First-principles data

Formula  Symmetry  System  Method  Remark  Shortest Si-Si distance (among the unstrained crystal's neighbours, at the highest stress) [Å]  Longest Si-Si distance (among the unstrained crystal's neighbours, at the highest stress) [Å]
cubic silicon (Si)  Fd-3m  under (111)[-1-12] shear, all other stress components relaxed  r2SCAN  past the first instability in r2SCAN  2.3  2.43